Simulation summary

| Crystal | Symmetry | Case | Functional | Remark | Result |
|---|---|---|---|---|---|
| perovskite BaTiO3 | - | (111) film at +2% biaxial strain, space group Cm, pseudocubic axes a ≤ b ≤ c, single domain at 0 K and fixed strain | DFT (LDA) | the same calculation in r2SCAN+rVV10 missed its lab check; the cell is polar, so this may be a frozen ferroelectric's response | lowest principal static permittivity 30.6; middle principal static permittivity 50.5; highest principal static permittivity 63.6 |
| a-Al2O3 with a surface OH coverage of 7.2 per nm² | - | reaction O-H* + MoO2Br2 → O-MoO2Br* + HBr at a full inhibitor layer of acetylacetone (enol) (bound by Hacac + OH* → C5H7O2* + H2O; 3.6 per nm²), less one molecule per cell,, surface cell area 1.11 nm² | rev-vdW-DF2//r2SCAN+rVV10 | not checked against measurements; one patch of a glass that a learned potential made; the slab has a lower form | reaction energy (from the separated reactants to the adsorbed products) -0.53 eV; reaction energy (from the separated reactants to the separated products) -0.57 eV |
| amorphous InGaZnO4 (cooled at 3 K/ps) | - | In atom (bonded to 6 O at 2.12 to 2.30 Å), defect-free, quenched sample 5 | DFT-r2SCAN | such values missed their lab check, which had only other elements; a learned potential made the glass | quadrupole coupling C_Q of ¹¹⁵In 112 MHz; field-gradient asymmetry η 0.55 |
| the gas-phase dissociation AlMe3(OH2) → AlMe2(OH2) + CH3 | - | - | B2GP-PLYP-D3(BJ)//ωB97X-D3(BJ) | not checked against measurements | bond dissociation energy at 0 K 3.60 eV |
| CoYGe2 | Cmcm, #63 | r2SCAN cell and atomic positions, with b > a > c | DFT-HSE06 | - | product ρλ of resistivity and mean free path (constant mean free path, along a) 11.7 ×10⁻¹⁶ Ω m²; product ρλ of resistivity and mean free path (constant mean free path, along b) 37.7 ×10⁻¹⁶ Ω m²; product ρλ of resistivity and mean free path (constant mean free path, along c) 9.34 ×10⁻¹⁶ Ω m²; product ρλ of resistivity and mean free path (constant mean free path, from the conductivity's mean over directions) 13.7 ×10⁻¹⁶ Ω m² |
| cleavage of iodine from surface-bound SiI3, with SiI2 and I both staying adsorbed, on Mo3Si(110) terminated by silicon | - | - | RPBE//rev-vdW-DF2 | not checked against measurements | reaction energy (each species adsorbed separately) 0.05 eV |
| amorphous 2:2:1 indium-gallium-zinc oxide | - | Zn atom (bonded to 5 O; 3.77 Å from the defect) at interstitial H (charge -1; as a hydroxyl; nearest metals In at 2.5 Å, In at 2.7 Å, Ga at 2.8 Å, In at 2.8 Å and In at 2.9 Å) | DFT-r2SCAN | such values missed their lab check; a learned potential made the glass; metals trap two of the electrons, and in HSE06 such forms are almost never as stable as charge +1 | quadrupole coupling C_Q of ⁶⁷Zn -29.7 MHz; field-gradient asymmetry η 0.63 |
| the reaction Ti(CH3NCH2)(N(CH3)2)* → Ti(N(CH3)2)* + CH3NCH2* on Si-terminated C54-TiSi2(111) | - | - | RPBE//rev-vdW-DF2 | this method puts whole depositions too far uphill | reaction energy (each species adsorbed separately) -0.33 eV |